Simulation summary

r2SCAN predicts that dissolved Sn in ZrC in Fm-3m (rich limits set by the pure elements or spontaneous vacancies, ignoring other compounds) (remark: this method missed its lab check) has an equilibrium activation energy of diffusion by C vacancies, from its most stable site (Zr-rich) of 3.00 eV and an equilibrium activation energy of diffusion by C vacancies, from its most stable site (C-rich) of 6.30 eV.